Computed values

Task: estimate the GLLB-SC result for HfTiO4 in I41/a, #88.
Answer: theoretical VBM–CBM gap 5.55 eV
Measurements on HfTiO4 (orthorhombic, Pbcn) find an optical gap of 3.42 eV (film, annealed, indirect allowed transition, XPS Hf:Ti 0.38:0.62, optical absorption).